When the Σ61 (650)[001] symmetric tilt grain boundary in fcc Rh is calculated with r2SCAN (remark: a lower structure may exist; may depend on the cell's size), the largest cavity radius, center to nearest nucleus is 2.19 Å.

When the asymmetric 90.0° tilt grain boundary about [110], (-1 1 0)/(0 0 -1) in bcc Mo is calculated with r2SCAN, the radius of the largest sphere containing no nuclei is 2.15 Å.

When the asymmetric 43.1° grain boundary (3 -15 5)/(13 -9 3) (Σ37) in CsCl-type NiAl is calculated with r2SCAN, the radius of the largest sphere containing no nuclei is 2.09 Å.

When the Σ41 (443)[1-10] symmetric tilt grain boundary in fcc Ir is calculated with r2SCAN (remark: a lower structure may exist), the largest cavity radius, center to nearest nucleus is 2.08 Å.

When the asymmetric 43.1° grain boundary (3 -15 5)/(13 -9 3) (Σ37) in fluorite CoSi2 is calculated with r2SCAN, the radius of the largest sphere containing no nuclei is 2.36 Å.

When Au (fcc) Σ=3 symmetric tilt GB, GB plane (112), rotation axis [1-10] is calculated with r2SCAN, the largest cavity radius, center to nearest nucleus is 2.20 Å.

When the Σ21 (4-21)[11-2] symmetric tilt grain boundary in bcc Ta is calculated with r2SCAN, the largest cavity radius, center to nearest nucleus is 2.29 Å.

We ran r2SCAN on the (41-53) twin boundary in hcp Ru and found that its largest cavity radius, center to nearest nucleus is 2.22 Å.

When the WC-type WC (31-43) twin boundary is calculated with r2SCAN, the largest cavity radius, center to nearest nucleus is 2.01 Å.

When the Σ15 (5-12)[11-2] symmetric tilt grain boundary in fluorite NiSi2 is calculated with r2SCAN, the largest cavity radius, center to nearest nucleus is 2.41 Å.

We ran r2SCAN on the Σ19 (532)[-111] STGB in fcc Al and found that its largest cavity radius, center to nearest nucleus is 2.33 Å.

When the Σ13 (31-40)[0001] symmetric tilt grain boundary in hcp Os is calculated with r2SCAN, the largest cavity radius, center to nearest nucleus is 2.05 Å.